First-principles data

compound, space group, method, 4p-projected electron count per Se site in the occupied bands, normalized first moment of the occupied Se 4p projected density of states about EF [eV]
monoclinic Cs₃PaSe₆Y₂, C2/m, r2SCAN+rVV10, 4.8, -3.96